methylated amorphous SiO2 with 2.8 × 10¹⁴ Si-CH3/cm² and 1.4 × 10¹⁴ OH/cm² (SiOCH model), reaction [C4H9O3P]H* + Ru(EtCp)(dmpd) → [C4H9O3P]Ru(EtCp)* + Hdmpd (Ru(EtCp)(dmpd) = (2,4-dimethylpentadienyl)(ethylcyclopentadienyl)ruthenium) at a full inhibitor layer of butylphosphonic acid (bound by BuPO3H2 + OH* → PC4H10O3* + H2O; 0.7 per nm²), 1.45 nm² cell, gas at 10 Pa by transition-state theory on HSE06-D3(BJ)//r²SCAN+rVV10 (remark: not checked against measurements; from a constrained structure, not a true saddle; one patch of a glass that a learned potential made; the slab may have a lower form; the top may be a constrained point on the way into the layer; with estimated vibrations) -> log10 of the rate constant of the reaction from the adsorbed state in s⁻¹ (250 °C) -2.7, log10 of the reverse rate constant in s⁻¹ (250 °C) 4.5, log10 of the reaction probability per collision (250 °C) -13.4